Calculated properties

| crystal | space group | case | theory | computed electronic band gap [eV] |
|---|---|---|---|---|
| Bi₄Sn₄AuPd | C2, no. 5 | superlattice with a 1 + 1 repeat | PW91 | 0.0 |
| Cd₂TeSe | P4/mmm, no. 123 | superlattice with a 3 + 3 repeat | PBE | 0.0 |
| Sb₂Se₂Te | - | sheet, parallel bilayer, Se-on-Se stacking | HSE06 | 0.5 |
| Zn₃Mg₃SSe₅ | Cm, no. 8 | superlattice with a 2 + 2 repeat | HSE06@PBE | 2.8 |